Computed values

r²SCAN+rVV10 predicts that GaMe3 adsorbed on fluorinated wurtzite ZnO(0001), with 5.6 bridging F per nm² (coverage 0.92 per nm², intact) (remark: the slab has an unscreened polarization field) has an adsorption-induced deformation energy of the surface of 0.20 eV, an E(adsorbate in adsorbed geometry) − E(relaxed free adsorbate) of 0.29 eV, an interaction energy (E_int) of the distorted fragments, adsorbate and surface of -1.83 eV and an E_ads,nl (nonlocal dispersion part of the adsorption energy) of -0.43 eV.